Computed values

Sn4Ti3HfY8O28 (P2/m), temperature: 300 / PET-OMAD, anharmonic (SCPH), at 300 K, on a structure that the potential relaxed and DFT didn't / volume at 300 K by SCPH in a learned potential: 12.42 Å³ per atom